{"formula": "Ca2TiReO6", "sg": "C2/m", "xc": "DFT-r2SCAN", "total magnetic moment per atom [μ_B/atom]": 0.00}